Computed values

We ran LDA on r2SCAN+rVV10 geometries on a free-standing (001) film of 6 cation layers cut from β (C2/m) Ga2O3 (indexed on a 12.2 × 3.0 × 5.8 Å cell, 2×1 cell, with 5 H2O taken up on each face per 37 Å² cell) (remark: not checked against measurements) and found that its energy relative to the bulk β (C2/m) phase and free H2O at 0 K is -345.8 meV per cation.